Computed values

Cu2CaBaSi2 in P-3m1, (11-20) surface, slab thickness = 4.1 Å
functional: DFT (r2SCAN)
calculated Eg: 0.00 eV

CuAu2 in I4/mmm, (001) surface, slab thickness = 17.2 Å
functional: DFT (PBEsol)
calculated Eg: 0.00 eV